Calculated properties

r2SCAN meta-GGA predicts that the Se(i) defect in half-Heusler BiPtDy (remark: 4f moments left out) has a binding energy of one added Se atom of -1.41 eV, a volume that one added Se atom takes up of 21.6 Å³ and a change of the cell's net moment with one Se atom added of 0.00 μB.
r2SCAN meta-GGA predicts that AlMn5 [#65] (no spin) has a density of 7.67 g/cm³, a cohesive energy of 2.96 eV/atom and a states at Fermi level of 1.496 per eV per atom.
r2SCAN meta-GGA gives the (310) face of Al12Si [#204] a surface energy of 0.88 J/m2.
r2SCAN, against HSE06's band edges gives the Ag(Mg) defect in Mg4Bi2O9 [#165] a defect's donor level, below the conduction-band bottom of 0.82 eV, a defect's acceptor level, above the valence-band top of 2.72 eV and a defect's deepest level, from the nearer band edge of 0.96 eV.
r2SCAN meta-GGA predicts that AlY3O6 [#36] has a depth of the self-trapped hole's level of 1.96 eV and a hole self-trapping energy of 0.62 eV.
HSE06 hybrid DFT gives GdNaO2 [#166] a calculated band gap of 5.59 eV.
r2SCAN+rVV10 predicts that the (100) face of CdPt2Sb [#225] has a surface energy of 0.90 J/m2.
r2SCAN meta-GGA predicts that Ti8O13 [R-3] has a shear modulus of 83 GPa and a Young's modulus of 215 GPa.
r2SCAN+rVV10 gives Zr4BN3 [#139] a volume of 12.6 Å³/atom.
r2SCAN meta-GGA gives In4Pt3Sr2 [#189] a density of 9.49 g/cm³, an energy above competing phases of -8 meV/atom, a cohesive energy of 4.18 eV/atom and a states at Fermi level of 0.42 per eV per atom.
r2SCAN+rVV10 gives AgPd2Cs2 [#166] a density of 4.85 g/cm³, an energy above competing phases of 12 meV/atom, a cohesive energy of 2.75 eV/atom and a states at Fermi level of 0.43 per eV per atom.
r2SCAN meta-GGA gives CuNaO2 [#12] a formation energy of -1.16 eV/atom.
r2SCAN meta-GGA gives the dilute limit of Cu doping in Heusler SnFeCo2 a heat of solution of Cu of 0.27 eV, a heat of solution of Cu at saturation of 0.27 eV, a change of volume by one atom of Cu of -3.9 Å³ and an excess of the heat at saturation over that from the element of 0.00 eV.
r2SCAN meta-GGA predicts that Nb4Ti2Ba7O21 [#166] has a shear modulus of 60 GPa and a Young's modulus of 156 GPa.
r2SCAN meta-GGA predicts that NbHf4C4 [#87] has a formation energy of -0.91 eV/atom.
r2SCAN meta-GGA predicts that Pb2Pa2O7 [Fd-3m] has a net magnetic moment of 0.00 μB/atom.
r2SCAN+rVV10 gives SnSCNF [#62] a formation energy of -0.65 eV/atom.
G0W0@r2SCAN gives Hg2MgSe3 [#44] a calculated band gap by G0W0 of 1.09 eV.
r2SCAN meta-GGA predicts that the V(Co)⁰ defect in Co4Mn3Ge [#139] has a change of the net moment by a vacancy of 2.17 μB.
r2SCAN meta-GGA gives the (211) face of Al11GaSr8O24Se2 [#81] a surface energy of 1.31 J/m2.
r2SCAN meta-GGA predicts that the (11-22) face of VTi4Si3 [#162] has a surface energy of 2.23 J/m2.
HSE06 hybrid DFT predicts that W15OsSc16N48 [#1] has a calculated band gap of 1.18 eV.
HSE06 hybrid DFT gives MoBe15S16 [#121] a calculated band gap of 1.16 eV.
HSE06 with spin-orbit coupling where it matters, over all directions gives MgZrN2 [I41/amd] a mean electron effective mass of 0.29 m_e.
r2SCAN meta-GGA predicts that the (102) surface of Rb2MnO4 [Pnma] has a work function of 3.40 eV.
r2SCAN meta-GGA predicts that the dilute limit of Ta doping in Ti5Ga2N3 [#166] has a heat of solution of Ta of -0.13 eV, a heat of solution of Ta at saturation of 0.39 eV and a change of volume by one atom of Ta of 1.0 Å³.
HSE06 hybrid DFT gives EuI3 [#63] a calculated band gap of 0.00 eV.
HSE06 hybrid DFT gives AlGaCa2O5 [#46] a calculated band gap of 4.56 eV.
r2SCAN+rVV10 gives Sn3Sc [#221] (no spin) a shear modulus of 10.1 GPa and a Young's modulus of 28.8 GPa.
r2SCAN meta-GGA gives the (11-24) face of AlFe2Tb [#164] a work function of 3.64 eV.
r2SCAN meta-GGA predicts that K2WO4 [C2/m] has a bulk modulus of 33 GPa.
HSEsol predicts that BeSe [P63/mmc] has a calculated band gap of 1.05 eV. Measurements on BeSe (F-43m) find a band gap of 4.2 eV.